Simulation summary

orthorhombic ordered In0.5Ga0.5N (Pna2_1) | r²SCAN | theoretical density 6.600 g/cc | average distance from each atom to its closest neighbor 2.001 Å | cell length a 5.812 Å | unit-cell parameter b 6.750 Å | c-axis length 5.453 Å | shortest interatomic distance involving Ga 1.946 Å
Ag2HgGe (F-43m) | GGA-PBEsol | theoretical density 10.97 g/cc | average distance from each atom to its closest neighbor 2.886 Å | cell length a 6.666 Å | avg. NN distance at the Ge site (8 neighbors) 2.886 Å